Simulation summary

[LAK on r2SCAN geometries] InGaZnO4 in a low-density amorphous state at 4.75 g/cm³, Ga atom (bonded to 4 O; 3.47 Å from the defect) at interstitial H (charge +1; as a hydroxyl; nearest metals Zn at 2.4 Å, Ga at 2.5 Å, Ga at 2.6 Å, In at 2.8 Å and In at 3.0 Å) (remark: such values missed their lab check; a learned potential made the glass; includes a lasting rearrangement of the glass): quadrupole coupling C_Q of ⁷¹Ga = 14.4 MHz